DFT results

CuS, sheet by PBE => workfunction 4.9 eV
rock-salt ScN in Fm-3m, (001) surface, 11.3 Å film by PBEsol => workfunction 3.3 eV
(100) monoclinic ordered SnSe0.5Te0.5 surface in No. 12, slab thickness = 7.1 Å by LDA => workfunction 4.4 eV
(001) orthorhombic CaBi2 surface in No. 63, slab thickness = 4.5 Å by revPBE+D3(BJ) => workfunction 3.5 eV